{"formula": "amorphous In-Zn-O with In:Zn = 2:1", "case": "In atom (bonded to 5 O at 2.09 to 2.18 Å), defect-free, melt-quenched sample 5", "xc": "r²SCAN with semicore states", "remark": "such values missed their lab check, which had only other elements; a learned potential made the glass", "indium-115 quadrupolar coupling C_Q [MHz]": 169}
{"formula": "a-InGaZnO (In:Ga:Zn = 4:1:1)", "case": "In atom (bonded to 5 O and 1 H; to 6 O without the defect; 2.03 Å from the defect) at an O vacancy holding two H (charge +2; as one H on metal and a hydroxyl; the missing O was bonded to 4 In; nearest metals In at 2.1 Å, In at 2.3 Å, In at 2.5 Å, In at 2.6 Å and Ga at 3.3 Å)", "xc": "r²SCAN", "remark": "such values missed their lab check, which had only other elements; a learned potential made the glass", "indium-115 quadrupolar coupling C_Q [MHz]": -180, "electric-field-gradient (EFG) asymmetry η": 0.88}